First-principles data

## TaGe2 on InGaAs2(110)
r²SCAN results
interface energy per unit area: 1.00 J m⁻²